- HgZn5Te6 [Cm], (010) surface, 13.0 Å film: r2SCAN avg. NN distance r$_{NN}$ 2.630 Å, slab thickness d between the centres of the outermost atoms 11.80 Å, minimum interatomic distance 2.591 Å
- monoclinic RbAuI$_{3}$(100) slab [C2/m], 5.9 Å thick film: r2SCAN avg. NN distance r$_{NN}$ 2.838 Å, slab thickness d between the centres of the outermost atoms 5.193 Å, minimum interatomic distance 2.600 Å
- φ-AgIn$_{2}$(101) slab, 11.1 Å thick film: PBE avg. NN distance r$_{NN}$ 2.921 Å, slab thickness d between the centres of the outermost atoms 9.831 Å, minimum interatomic distance 2.883 Å
- D019 Ti$_{3}$Al(0001) slab, 4.6 Å thick film: PBEsol avg. NN distance r$_{NN}$ 2.635 Å, slab thickness d between the centres of the outermost atoms 2.550 Å, minimum interatomic distance 2.600 Å
- orthorhombic HfMoSi(010) slab [Pnma], 5.2 Å thick film: PBEsol avg. NN distance r$_{NN}$ 2.569 Å, slab thickness d between the centres of the outermost atoms 3.776 Å, minimum interatomic distance 2.481 Å
- β-LiPb(110) slab [Pm$\bar{3}$m], 14.9 Å thick film: PBEsol avg. NN distance r$_{NN}$ 3.029 Å, slab thickness d between the centres of the outermost atoms 12.67 Å, minimum interatomic distance 2.997 Å
- ZrHfO4 [I-4m2], (100) surface, 6.0 Å film: PBE avg. NN distance r$_{NN}$ 1.997 Å, slab thickness d between the centres of the outermost atoms 4.834 Å, minimum interatomic distance 1.903 Å
- CuO, (101)-oriented slab, thickness of about 8 Å, with substitution of the outermost O by Se: PBEsol avg. NN distance r$_{NN}$ 1.966 Å, out-of-plane distance between the outermost atoms 7.956 Å, shortest interatomic distance between a substituted site and the remainder of the film 2.245 Å
- tetragonal TaRuNiAl(110) slab [P4mm], 4.2 Å thick film: PBEsol avg. NN distance r$_{NN}$ 2.477 Å, slab thickness d between the centres of the outermost atoms 2.339 Å, minimum interatomic distance 2.451 Å
- hexagonal TiAs(11$\bar{2}$0) slab [P6$_{3}$/mmc], 7.3 Å thick film: PBE avg. NN distance r$_{NN}$ 2.501 Å, slab thickness d between the centres of the outermost atoms 6.057 Å, minimum interatomic distance 2.454 Å
- monoclinic SnSiO$_{4}$(010) slab [Pc], 16.0 Å thick film: PBEsol avg. NN distance r$_{NN}$ 1.684 Å, slab thickness d between the centres of the outermost atoms 14.00 Å, minimum interatomic distance 1.608 Å
- orthorhombic RhCo$_{4}$(010) slab [Immm], 7.0 Å thick film: PBEsol avg. NN distance r$_{NN}$ 2.393 Å, slab thickness d between the centres of the outermost atoms 5.212 Å, minimum interatomic distance 2.341 Å